DFT results

Formula & System & Theory & Remark & Result \\
\hline
L10 VRh & Ni at the Rh position (Ni$_\text{Rh}$), 1 in 16 & HSE06 & doubtful: the cells may differ in a second way, such as a distortion that only some of them made, so their differences needn't come from the stated change & mean density of states in a window of roughly ±0.4 eV centred on E$_{F}$ 0.728 states/eV per atom \\
Au5 Sc1 & (010) surface slab, about 8 Å thick & r2SCAN & - & mean density of states in a window of roughly ±0.2 eV centred on E$_{F}$ 0.473 states/eV per atom \\